MgCuAgZn [F$\bar{4}$3m, No. 216] by r2SCAN => Fermi-level density of states 0.26 per eV per atom
Ag$_2$ZnGa$_3$ [C2/m, No. 12] by r2SCAN => Fermi-level density of states 0.29 per eV per atom